Q: What does DFT (r2SCAN) give for the (001) surface of Ca4IrPt [C2/c] (10.5 Å film)?
A: The vacuum work function is 2.75 eV.

Task: estimate the DFT (PBEsol) result for the (10-10) surface of ReB2-type WB2 [P63/mmc] (5.0 Å film).
Answer: vacuum work function 4.55 eV

Task: estimate the DFT (LDA) result for a (100) slab of Ag2GaY8 (thickness t ≈ 8 Å (ordered-cell indices), Cu substitution at the outermost Ag sites).
Answer: vacuum work function 3.30 eV

Q: What does AM05 give for Al4PtRu(11-20) [R-3m] (8.3 Å thick)?
A: The vacuum work function is 4.25 eV.

Q: What does HSE03 give for the (10-10) surface of NiCuAl4 [P-3m1] (9.8 Å film)?
A: The vacuum work function is 4.14 eV.

Q: What does r²SCAN+D3(BJ)-ATM+SOC give for In4La5Sr(110) [P4/mmm] (11.0 Å thick)?
A: The vacuum work function is 3.00 eV.

Task: estimate the PBEsol+SOC result for Ni3Sn-type InNi3(10-10) (4.6 Å thick).
Answer: vacuum work function 4.52 eV

Q: What does DFT (r2SCAN) give for Al3Pt2Ru2Ti(110) [P4mm] (10.9 Å thick)?
A: The vacuum work function is 4.69 eV.